Calculated properties

DFT-r2SCAN run on strontium copper manganese fluoride (SrCuMnF7) (#5) finished: magnetic moment = 0.30 μB/atom
LAK run on barium nickel fluoride (BaNiF4) (#36), uniaxial strain ∥ [100]: -0.75% finished: magnetic moment = 0.33 μB/atom
PBE+D3(BJ) run on MoS3SeV (#156), -3.6% biaxial (0001) strain at constant perpendicular cell length finished: magnetic moment = 0.09 μB/atom
DFT-HSE06 run on Nb4VSe8 (P63/mmc) finished: magnetic moment = 0.15 μB/atom
PW91 run on titanium niobium oxide (TiNbO4) (#119) finished: magnetic moment = 0.11 μB/atom
DFT-PBE run on FeNi7 (Fm-3m) finished: magnetic moment = 0.90 μB/atom
HSEsol run on lutetium scandium manganese oxide (LuScMn4O8) (#12) (remark: not the ground state) finished: magnetic moment = 1.29 μB/atom
WC run on ZrTiCr2N4 (P2/m) finished: magnetic moment = 0.51 μB/atom
DFT-PBEsol run on Ti3Co3Ge2Si (P-6), +1.5% biaxial strain in the (10-10) plane finished: magnetic moment = 0.00 μB/atom
PBE+U run on GdNi9As5 (P63/mmc) finished: magnetic moment = 0.00 μB/atom
DFT-r2SCAN run on F10K2OV2 (#13) finished: magnetic moment = 0.00 μB/atom
PBE+U run on manganese cobalt titanium oxide (Mn3CoTi2O8) (#24) finished: magnetic moment = 0.14 μB/atom
DFT-PBE run on MnFeGe (P63/mmc) finished: magnetic moment = 0.91 μB/atom
DFT-PBE run on Ti2Rh5Co2Al5 intermetallic (#99) finished: magnetic moment = 0.03 μB/atom
DFT-PBE run on NiAs2O6 (P-31m), +2% biaxial strain in the (0001) plane finished: magnetic moment = 0.22 μB/atom
DFT-r2SCAN run on potassium nickel tin oxide (KNiSnO4) (#62) finished: magnetic moment = 0.00 μB/atom